{"compound": "Sc3O4", "space_group": "No. 221", "system": "spin-orbit: if heavy", "method": "r2SCAN", "300 K resistivity of 8-nm-wide square nanowires from r2SCAN, corrected for spin-orbit interaction where applicable [μΩ-cm]": 30.1}
{"compound": "Ti3AlN", "space_group": "Cmcm", "system": "spin-orbit: if heavy", "method": "r2SCAN", "300 K resistivity of 8-nm-wide square nanowires from r2SCAN, corrected for spin-orbit interaction where applicable [μΩ-cm]": 19.5}
{"compound": "Li6Al2Si", "space_group": "No. 164", "system": "spin-orbit: if heavy", "method": "r2SCAN", "300 K resistivity of 8-nm-wide square nanowires from r2SCAN, corrected for spin-orbit interaction where applicable [μΩ-cm]": 32.8}
{"compound": "CaPrSe2", "space_group": "No. 123", "system": "spin-orbit: if heavy", "method": "r2SCAN", "300 K resistivity of 8-nm-wide square nanowires from r2SCAN, corrected for spin-orbit interaction where applicable [μΩ-cm]": 38.8}
{"compound": "LiPd2Be15", "space_group": "P-6m2", "system": "spin-orbit: if heavy", "method": "r2SCAN", "300 K resistivity of 8-nm-wide square nanowires from r2SCAN, corrected for spin-orbit interaction where applicable [μΩ-cm]": 34.7}
{"compound": "MgBeBN", "space_group": "No. 194", "method": "r2SCAN", "300 K resistivity of 8-nm-wide square nanowires from r2SCAN, corrected for spin-orbit interaction where applicable [μΩ-cm]": 60.0, "Drude momentum relaxation time of electrons at 300 K in r2SCAN, with any spin-orbit coupling correction included [fs]": 15.9, "ρph(77 K) from Ziman's formula (r2SCAN, with any SOC correction) [μΩ-cm]": 0.71, "Drude plasma frequency from r2SCAN, SOC-corrected where applicable [eV]": 2.54, "phonon-limited TCR at 300 K [% per K]": 0.657, "ratio of worst-direction to best-direction resistivity in r2SCAN, after any SOC correction": 6.87}
{"compound": "Li2Pd3", "space_group": "No. 194", "system": "spin-orbit: if heavy", "method": "r2SCAN", "300 K resistivity of 8-nm-wide square nanowires from r2SCAN, corrected for spin-orbit interaction where applicable [μΩ-cm]": 7.8}
{"compound": "CoNiBe2", "space_group": "No. 225", "system": "spin-orbit: if heavy", "method": "r2SCAN", "300 K resistivity of 8-nm-wide square nanowires from r2SCAN, corrected for spin-orbit interaction where applicable [μΩ-cm]": 13.6}
{"compound": "MgTi4B4N3", "space_group": "P-3m1", "system": "spin-orbit: if heavy", "method": "r2SCAN", "300 K resistivity of 8-nm-wide square nanowires from r2SCAN, corrected for spin-orbit interaction where applicable [μΩ-cm]": 70.3}
{"compound": "YSc2Ti3B12", "space_group": "No. 183", "method": "r2SCAN", "300 K resistivity of 8-nm-wide square nanowires from r2SCAN, corrected for spin-orbit interaction where applicable [μΩ-cm]": 20.3, "Drude momentum relaxation time of electrons at 300 K in r2SCAN, with any spin-orbit coupling correction included [fs]": 21.4, "resistivity due to phonon scattering at 77 K, calculated with Ziman's formula [μΩ-cm]": 0.39, "Drude plasma frequency from r2SCAN, SOC-corrected where applicable [eV]": 4.38, "phonon-limited TCR at 300 K (r2SCAN, including any SOC correction) [% per K]": 0.541, "ratio of worst-direction to best-direction resistivity in r2SCAN, after any SOC correction": 1.87}
{"compound": "V2NH", "space_group": "No. 166", "system": "spin-orbit: if heavy", "method": "r2SCAN", "300 K resistivity of 8-nm-wide square nanowires from r2SCAN, corrected for spin-orbit interaction where applicable [μΩ-cm]": 29.9}
{"compound": "Ni3ZnGe2", "space_group": "No. 191", "system": "spin-orbit: if heavy", "method": "r2SCAN", "300 K resistivity of 8-nm-wide square nanowires from r2SCAN, corrected for spin-orbit interaction where applicable [μΩ-cm]": 9.7}
{"compound": "Rh4ZnAl3", "space_group": "No. 229", "system": "spin-orbit: if heavy", "method": "r2SCAN", "300 K resistivity of 8-nm-wide square nanowires from r2SCAN, corrected for spin-orbit interaction where applicable [μΩ-cm]": 32.7, "κe at 300 K [W/m·K]": 194}
{"compound": "MgSc4N4", "space_group": "I4/mmm", "system": "spin-orbit: if heavy", "method": "r2SCAN", "300 K resistivity of 8-nm-wide square nanowires from r2SCAN, corrected for spin-orbit interaction where applicable [μΩ-cm]": 99.3}
{"compound": "SrAl3Si", "space_group": "No. 107", "system": "spin-orbit: if heavy", "method": "r2SCAN", "300 K resistivity of 8-nm-wide square nanowires from r2SCAN, corrected for spin-orbit interaction where applicable [μΩ-cm]": 26.1}
{"compound": "Sc2SiS", "space_group": "Cmcm", "method": "r2SCAN", "300 K resistivity of 8-nm-wide square nanowires from r2SCAN, corrected for spin-orbit interaction where applicable [μΩ-cm]": 42.3, "Drude momentum relaxation time of electrons at 300 K in r2SCAN, with any spin-orbit coupling correction included [fs]": 13.7, "ρph(77 K) from Ziman's formula (r2SCAN, with any SOC correction) [μΩ-cm]": 4.08, "Drude plasma frequency calculated with r2SCAN [eV]": 3.03, "phonon-limited TCR at 300 K (r2SCAN, including any SOC correction) [% per K]": 0.390, "ratio of worst-direction to best-direction resistivity in r2SCAN, after any SOC correction": 1.75}
{"compound": "Zr2BeP2", "space_group": "P63/mmc", "system": "spin-orbit: if heavy", "method": "r2SCAN", "300 K resistivity of 8-nm-wide square nanowires from r2SCAN, corrected for spin-orbit interaction where applicable [μΩ-cm]": 45.2}
{"compound": "Ti3AlO", "space_group": "No. 63", "method": "r2SCAN", "300 K resistivity of 8-nm-wide square nanowires from r2SCAN, corrected for spin-orbit interaction where applicable [μΩ-cm]": 33.5, "Drude momentum relaxation time of electrons at 300 K in r2SCAN, with any spin-orbit coupling correction included [fs]": 10.9, "ρph(77 K) from Ziman's formula (r2SCAN, with any SOC correction) [μΩ-cm]": 4.82, "Drude plasma frequency from r2SCAN, SOC-corrected where applicable [eV]": 3.02, "phonon-limited TCR at 300 K (r2SCAN, including any SOC correction) [% per K]": 0.401, "ratio of worst-direction to best-direction resistivity in r2SCAN, after any SOC correction": 3.87}
{"compound": "Ni3ZnGaGe", "space_group": "P-6m2", "system": "spin-orbit: if heavy", "method": "r2SCAN", "300 K resistivity of 8-nm-wide square nanowires from r2SCAN, corrected for spin-orbit interaction where applicable [μΩ-cm]": 6.8}
{"compound": "RhCuSi", "space_group": "Pnma", "system": "spin-orbit: if heavy", "method": "r2SCAN", "300 K resistivity of 8-nm-wide square nanowires from r2SCAN, corrected for spin-orbit interaction where applicable [μΩ-cm]": 30.1}
{"compound": "CoBe8Ga", "space_group": "No. 160", "system": "spin-orbit: if heavy", "method": "r2SCAN", "300 K resistivity of 8-nm-wide square nanowires from r2SCAN, corrected for spin-orbit interaction where applicable [μΩ-cm]": 39.6}
{"compound": "Mo2RuAl4B2", "space_group": "No. 59", "system": "spin-orbit: if heavy", "method": "r2SCAN", "300 K resistivity of 8-nm-wide square nanowires from r2SCAN, corrected for spin-orbit interaction where applicable [μΩ-cm]": 34.7}
{"compound": "Sc2NbB5", "space_group": "Cmcm", "system": "spin-orbit: if heavy", "method": "r2SCAN", "300 K resistivity of 8-nm-wide square nanowires from r2SCAN, corrected for spin-orbit interaction where applicable [μΩ-cm]": 18.0}
{"compound": "Sr2Y2N3", "space_group": "No. 166", "system": "spin-orbit: if heavy", "method": "r2SCAN", "300 K resistivity of 8-nm-wide square nanowires from r2SCAN, corrected for spin-orbit interaction where applicable [μΩ-cm]": 29.0}
{"compound": "TiCo4Be3", "space_group": "No. 229", "system": "spin-orbit: if heavy", "method": "r2SCAN", "300 K resistivity of 8-nm-wide square nanowires from r2SCAN, corrected for spin-orbit interaction where applicable [μΩ-cm]": 15.4}
{"compound": "Mo3NiB3", "space_group": "No. 63", "system": "spin-orbit: if heavy", "method": "r2SCAN", "300 K resistivity of 8-nm-wide square nanowires from r2SCAN, corrected for spin-orbit interaction where applicable [μΩ-cm]": 33.9}
{"compound": "CaNiH3", "space_group": "No. 221", "system": "spin-orbit: if heavy", "method": "r2SCAN", "300 K resistivity of 8-nm-wide square nanowires from r2SCAN, corrected for spin-orbit interaction where applicable [μΩ-cm]": 5.8}
{"compound": "Ti4B2N3", "space_group": "P-3m1", "system": "spin-orbit: if heavy", "method": "r2SCAN", "300 K resistivity of 8-nm-wide square nanowires from r2SCAN, corrected for spin-orbit interaction where applicable [μΩ-cm]": 36.9}
{"compound": "Sr2N (distrontium nitride)", "space_group": "No. 164", "method": "r2SCAN", "300 K resistivity of 8-nm-wide square nanowires from r2SCAN, corrected for spin-orbit interaction where applicable [μΩ-cm]": 27.8, "Drude momentum relaxation time of electrons at 300 K in r2SCAN, with any spin-orbit coupling correction included [fs]": 91.1, "ρph(77 K) from Ziman's formula (r2SCAN, with any SOC correction) [μΩ-cm]": 1.02, "Drude plasma frequency from r2SCAN, SOC-corrected where applicable [eV]": 2.65, "phonon-limited TCR at 300 K (r2SCAN, including any SOC correction) [% per K]": 0.386, "resistivity anisotropy ρ_max/ρ_min": 16.52}
{"compound": "La2MgSi2S2", "space_group": "No. 166", "system": "spin-orbit: if heavy", "method": "r2SCAN", "300 K resistivity of 8-nm-wide square nanowires from r2SCAN, corrected for spin-orbit interaction where applicable [μΩ-cm]": 31.6}
{"compound": "Sc3B4O", "space_group": "No. 194", "method": "r2SCAN", "300 K resistivity of 8-nm-wide square nanowires from r2SCAN, corrected for spin-orbit interaction where applicable [μΩ-cm]": 40.9, "Drude momentum relaxation time of electrons at 300 K in r2SCAN, with any spin-orbit coupling correction included [fs]": 20.3, "ρph(77 K) from Ziman's formula (r2SCAN, with any SOC correction) [μΩ-cm]": 0.53, "Drude plasma frequency from r2SCAN, SOC-corrected where applicable [eV]": 3.49, "phonon-limited TCR at 300 K [% per K]": 0.524, "ratio of worst-direction to best-direction resistivity in r2SCAN, after any SOC correction": 1.19}
{"compound": "Sc7ZrNb2N10", "space_group": "No. 166", "system": "spin-orbit: if heavy", "method": "r2SCAN", "300 K resistivity of 8-nm-wide square nanowires from r2SCAN, corrected for spin-orbit interaction where applicable [μΩ-cm]": 64.2}